Computed values

MgHgSe2 [P3m1], interstitial Hg, in the growth that favours it most by r²SCAN+rVV10 with HSE06 band edges (remark: further charges may be stable) => formation energy at the VBM for charge state +2 -0.23 eV, formation energy at the VBM for charge state +1 0.75 eV, formation energy at the VBM for charge state 0 1.49 eV